Task: estimate the r²SCAN result for antisite boron on the nitrogen sublattice paired with a vacancy on the nitrogen sublattice (BN–VN) in hexagonal BN (experimental lattice constants, q = +1) (remark: such values missed their lab check, which had only other elements).
Answer: initial-state B 1s binding-energy shift from the perfect crystal (one atom 0.8 Å from the defect's centre) 0.91 eV, initial-state B 1s binding-energy shift from the perfect crystal (one atom 1.2 Å from the defect's centre) -1.54 eV, initial-state B 1s binding-energy shift from the perfect crystal (one atom 2.0 Å from the defect's centre) 2.92 eV, initial-state B 1s binding-energy shift from the perfect crystal (one atom 2.1 Å from the defect's centre) -0.44 eV, initial-state B 1s binding-energy shift from the perfect crystal (one atom 2.5 Å from the defect's centre) 1.54 eV and initial-state B 1s binding-energy shift from the perfect crystal (one atom 2.7 Å from the defect's centre) -0.51 eV